Simulation summary

* boron nitride (F-43m), C-on-B substitution next to a Be-on-B substitution, charge 0, Cs symmetry, atom: the defect's Be, with 4 N as neighbours: r2SCAN meta-GGA on-site force constant (stiffest axis, with all other atoms held) 24.5 eV/Å², on-site force constant (middle axis, with all other atoms held) 23.9 eV/Å², on-site force constant (softest axis, with all other atoms held) 21.2 eV/Å²